When Ba₄CuAuSb₂ (#123) is calculated with PBEsol, the computed band gap is 0.28 eV.
When GeF₄ (#15) (biaxially strained by +2% in the (010) plane) is calculated with vdW-DF-cx, the computed band gap is 5.15 eV.
When Tl₂MnNiF₇ (#74) is calculated with PBE+U, the unit-cell edge length a is 7.777 angstrom, the unit-cell edge length b is 10.86 angstrom and the lattice parameter c is 8.314 angstrom.
Experimentally, unstrained AgGaS2 (chalcopyrite, I-42d) has a bulk modulus of 67 GPa. We ran HSE06 on AgGaS2 (P3m1) (on the lattice of AgAlS2) and found that its bulk modulus is 90 GPa.
We ran r2SCAN on ordered In₀.₂₅Al₀.₇₅P₀.₇₅As₀.₂₅ (#156) and found that its elastic stiffness c33 is 169.8 GPa, its elastic stiffness c44 is 35.79 GPa, its Poisson's ratio (Hill) is 0.270, its Vickers hardness (empirical model) is 6.635 GPa, its polycrystalline P-wave velocity is 6.418 km/s and its transverse acoustic velocity vT in polycrystalline form is 3.604 km/s.
When Cs₂CAs₂ (#139) is calculated with PET-MAD-S 1.6 (machine-learned potential) (remark: without LO-TO splitting), the top zone-centre optical mode is 1088 cm-1.
When ordered SnS₀.₂Se₀.₆Te₀.₂ (#107) (pressurized to 1.5 GPa) is calculated with PBEsol, the average volume per atom is 26.2 Å³ per atom.
We ran HSE06 on SrHOBr (P63mc) (on the lattice of SrHOCl) and found that its computed band gap is 6.16 eV.